(010) SnGe4C surface (Cm), 5.7 Å film
functional: PET-OMAD-S (machine-learned potential)
surface energy γ: 0.87 J/m^2

Cu2SiS3 (Imm2)
functional: r2SCAN
Hill shear modulus: 38.38 GPa
E_VRH: 100.7 GPa
Poisson's ratio (Voigt–Reuss–Hill average): 0.311
aggregate compressional wave velocity VP: 5.927 km s⁻¹
transverse sound velocity vt of the polycrystalline aggregate: 3.102 km s⁻¹
θD from the mean sound velocity: 398.4 K